DFT results

Formula, System, Method, Remark, Result
amorphous In-Ga-O with In:Ga = 3:1, "In atom (bonded to 6 O; 3.59 Å from the defect) at an O vacancy (charge +2; the missing O was bonded to 3 In; nearest metals In at 2.5 Å, In at 2.6 Å, In at 2.9 Å, Ga at 3.1 Å and In at 3.2 Å)", HSE06 on r2SCAN geometries, "such values missed their lab check, which had only other elements; a learned potential made the glass; includes a lasting rearrangement of the glass", ¹¹⁵In NMR quadrupolar coupling parameter C_Q -145 MHz
interstitial H in amorphous Sn-Zn oxide (Sn:Zn = 1:2), 154-atom sample no. 6, HSE06 + transition-state theory with r2SCAN prefactors, "a learned potential made the glass; the activation energy is too high, to judge by measurements on In-Ga-Zn oxides", "diffusion activation energy of the defect (charge state +1, 100–400 °C) 1.18 eV; base-10 logarithm of the diffusivity prefactor D0 in cm²/s in the +1 charge state, 100–400 °C -1.0"